{"formula": "(0001)-oriented CaCuP surface", "sg": "P63/mmc, #194", "xc": "r2SCAN+rVV10", "work function [eV]": 2.22}
{"formula": "Mn2Ni8Ga3Al2Si", "sg": "R-3m", "xc": "r²SCAN", "volume [Å³ per atom]": 11.7}
{"formula": "Pd4Ag3Zn", "sg": "R-3m, #166", "xc": "PBEsol", "shear modulus [GPa]": 53, "Young's modulus [GPa]": 142}
{"formula": "Bi2ZrO4F2", "sg": "Aea2, #41", "xc": "HSE06", "volume [Å³ per atom]": 15.7}
{"formula": "CdIn3AsSe4", "sg": "P1", "xc": "r2SCAN+rVV10", "remark": "without LO-TO splitting", "top optical phonon [cm⁻¹]": 230}
{"formula": "MgHf5N6", "sg": "C2/m, #12", "xc": "r²SCAN", "shear modulus [GPa]": 180, "Young's modulus [GPa]": 440}
{"formula": "CaN4", "sg": "I4/mmm", "case": "wavelength: 633, thickness: 10", "xc": "r²SCAN", "redness a*": 2, "yellowness b*": 11, "chroma C*": 11, "share of sunlight that a flat surface absorbs [%]": 33, "transmittance of daylight through a film 10 nm thick [%]": 87, "width of the hyperbolic range of photon energy [eV]": 1.12}
{"formula": "CsNbWTe4", "sg": "Pbcm, #57", "case": "temperature: 600, bands: hse06, carriers: holes, doping: 19", "xc": "strained cells' stresses (r2SCAN)", "longitudinal modulus, as AMSET was given it [GPa]": 56}
{"formula": "Cs3NiO2(O2)", "sg": "P-1, #2", "case": "temperature: 300, mass of: Ni, mass: 235.0", "xc": "Boltzmann equation in r2SCAN+U, with Ni's mass set to 235", "remark": "without scattering by spins", "mean lattice thermal conductivity at 300 K by the Boltzmann equation in r2SCAN+U, with one element's mass changed [W/(m K)]": 1.15, "lattice thermal conductivity in its best direction at 300 K by the Boltzmann equation in r2SCAN+U, with one element's mass changed [W/(m K)]": 2.20, "lattice thermal conductivity in its worst direction at 300 K by the Boltzmann equation in r2SCAN+U, with one element's mass changed [W/(m K)]": 0.62, "ratio of the best direction's lattice thermal conductivity to the worst's at 300 K by the Boltzmann equation in r2SCAN+U, with one element's mass changed": 3.56, "mean lattice thermal conductivity with one isotope of each element at 300 K by the Boltzmann equation in r2SCAN+U, with one element's mass changed [W/(m K)]": 1.24, "lattice thermal conductivity along a at 300 K by the Boltzmann equation in r2SCAN+U, with one element's mass changed [W/(m K)]": 2.20}
{"formula": "Rb2Mg3Te4", "sg": "Ibam, #72", "xc": "r2SCAN+rVV10 with the gap of HSE06, with independent particles", "film's extinction coefficient k at 248 nm": 1.56, "film's refractive index n at 248 nm": 3.29}
{"formula": "(10-14)-oriented KErO2 surface", "sg": "R-3m, #166", "xc": "r²SCAN", "surface energy [J/m²]": 0.70}
{"formula": "FeVO4", "sg": "P-1", "case": "double counting: following, bands: pbesol, kelvin: 600, wavelength: 633", "xc": "PBEsol+DMFT at 600 K with a U on the anions", "paramagnet's gap in DMFT's optics [eV]": 1.6, "reflectance at 633 nm by DMFT [%]": 29, "absorption coefficient at 633 nm by DMFT [per μm]": 15.0, "photon energy at which an insulator's absorption reaches 5 per μm by DMFT [eV]": 1.7, "solar absorptance of an insulator's 200 nm film by DMFT [%]": 51, "measured": "FeVO4 (phase I, P-1): band gap 2.1 eV"}
{"formula": "Cu2Be7SnTe10", "sg": "P-421m, #113", "case": "temperature: 300", "xc": "r²SCAN", "lattice thermal conductivity along c at 300 K by the Boltzmann equation in r2SCAN [W/(m K)]": 4.97}
{"formula": "ThNiSn", "sg": "P63mc", "xc": "r2SCAN, from the elastic constants", "longitudinal sound speed of a polycrystal [km/s]": 4.19, "shear sound speed of a polycrystal [km/s]": 2.31, "Debye temperature from the elastic constants [K]": 267}
{"formula": "hafnium oxysulfide", "sg": "P213, #198", "case": "temperature: 300", "xc": "r2SCAN+rVV10", "lattice thermal conductivity along c at 300 K by the Boltzmann equation in r2SCAN [W/(m K)]": 9.63}
{"formula": "BiSb3O6", "sg": "P21, #4", "xc": "r2SCAN+rVV10", "density [g/cm³]": 6.73, "energy above competing phases [meV/atom]": 17, "cohesive energy [eV/atom]": 4.23}